Crystal & Space group & System & Theory & Atomic volume [Å³/atom] \\
\hline
AgPdSc & Fmm2, #42 & - & BEEF-vdW & 18 \\
CoAuCu & P3m1 & +3% biaxial strain in the (11-20) plane & DFT-PBEsol & 14 \\